PtBi₃Te (#11) / r2SCAN+rVV10 / 5d-projected electron count per Pt site in the occupied bands: 9.0 / centre of gravity of the occupied Pt 5d states with respect to the Fermi energy: -3.55 eV / 6s-projected electron count per Bi site in the occupied bands: 1.9 / centre of gravity of the occupied Bi 6s states with respect to the Fermi energy: -10.98 eV / 6p-projected electron count per Bi site in the occupied bands: 2.9 / centre of gravity of the occupied Bi 6p states with respect to the Fermi energy: -3.26 eV
low-temperature LiGaSi₂O₆ clinopyroxene / r²SCAN / 4s-projected electron count per Ga site in the occupied bands: 0.5 / occupied Ga 4s band center relative to the valence band maximum: -6.11 eV / 4p-projected electron count per Ga site in the occupied bands: 0.8 / occupied Ga 4p band center relative to the valence band maximum: -3.95 eV / 3p-projected electron count per Si site in the occupied bands: 0.9 / occupied Si 3p band center relative to the valence band maximum: -4.35 eV